- gaseous ZnCl(iPr-amd), name: chloro(N,N'-diisopropylacetamidinato)zinc: ωB97M-V without VV10//ωB97X-D3(BJ) (remark: not checked against measurements) mean static electronic polarizability 22.9 Å³
- gaseous Ga(OEt), name: ethoxogallium: ωB97M-V without VV10//ωB97X-D3(BJ) (remark: not checked against measurements) mean static electronic polarizability 9.50 Å³